According to DFT-r2SCAN, Na2InGaSn4 (I-42d) has a heat of formation of -0.21 eV/atom.
At the r²SCAN+rVV10 level, 1T-ZrS2 shows a heat of formation of -1.80 eV/atom. Measurements on ZrS2 (P-3m1) find a formation enthalpy of -138 kcal/mol (298 K).
At the DFT-r2SCAN level, MnIr2Al3 intermetallic (#164) shows a heat of formation of -0.79 eV/atom.
At the DFT-r2SCAN level, Ta9Ru7 intermetallic (#221) shows a heat of formation of -0.34 eV/atom.
At the DFT-r2SCAN level, Li3Cu intermetallic (#62) shows a heat of formation of 0.09 eV/atom.
At the DFT-r2SCAN level, vanadium oxide (V4O5) (#87) shows a heat of formation of -2.50 eV/atom.
At the DFT-HSE06 level, B1 ScN shows a heat of formation of -2.07 eV/atom. Experiment gives it a formation enthalpy of -1.474 eV/atom (single crystal, 298 K).
At the DFT-HSE06 level, titanium oxide (TiO2) (#60) shows a heat of formation of -3.18 eV/atom. In experiments on TiO2 (phase not stated), the formation enthalpy is -944.7 kJ/mol (298 K).